Computed values

According to HSE06, the $\mathrm{Mg_{Al}}$–$\mathrm{C_{N}}$ pair in 2H-AlN (charge -1, spin 1/2, about C3v symmetry, nucleus: Al with 3 N at 1.89 to 1.92 Å and 1 C at 1.91 Å, 1.91 Å from the atom with the most spin, mean of 3 alike) has a quadrupole coupling eQVzz/h of ²⁷Al of -7.15 MHz, a field-gradient asymmetry η of 0.64, a net spin on the atom (in its Voronoi cell) of 0.010 electrons, a net s spin on the atom (in its PAW sphere) of -0.003 electrons, a net p spin on the atom (in its PAW sphere) of -0.003 electrons and a net d spin on the atom (in its PAW sphere) of 0.006 electrons.
According to r2SCAN on HSE06 geometries, the $\mathrm{Cu_{i}}$–$\mathrm{Ga_{Al}}$ pair in alpha-Al$_{2}$O$_{3}$ (charge 0, spin 1/2, about C3 symmetry, nucleus: Al with 6 O at 1.85 to 2.00 Å, 2.79 Å from the atom with the most spin, mean of 3 alike) (remark: this charge is never the stable one) has a quadrupole coupling eQVzz/h of ²⁷Al of -3.75 MHz and a net spin on the atom (in its Voronoi cell) of -0.001 electrons.